Calculated properties

Within r²SCAN, Te$_2$O$_2$SeS in Pm (remark: doubtful: it includes the strain energy of another functional's geometry) is found to have an energy of mixing from TeOSe and TeOS in the P21/m structure of 2.626 meV/atom.